First-principles data

amorphous In-Ga-Zn oxide (In:Ga:Zn = 1:1:2), O atom (bonded to 2 In and 1 Ga; 3.30 Å from the defect) at an O vacancy holding one H (charge +1; as H on metal; the missing O was bonded to 1 In and 3 Zn; nearest metals Zn at 1.8 Å, In at 2.1 Å, Zn at 2.3 Å, Zn at 2.5 Å and Zn at 3.6 Å) by r2SCAN (remark: such values missed their lab check; a learned potential made the glass) → quadrupole coupling C_Q of ¹⁷O 6.05 MHz, field-gradient asymmetry η 0.40
theta-Al₂O₃, N on the O site, charge +2, spin 1/2, on the O site with 3 Al at a mean 1.83 Å, about C1 symmetry, nucleus: O with 1 N at 1.38 Å and 2 Al at 1.85 to 2.24 Å, 1.38 Å from the atom with the most spin by PBEsol on HSE06 geometries → isotropic ¹⁷O hyperfine coupling a -10.8 MHz, axial ¹⁷O hyperfine coupling b (A∥ = a + 2b) -37.4 MHz, quadrupole coupling eQVzz/h of ¹⁷O -10.9 MHz, net spin on the atom (in its Voronoi cell) 0.215 electrons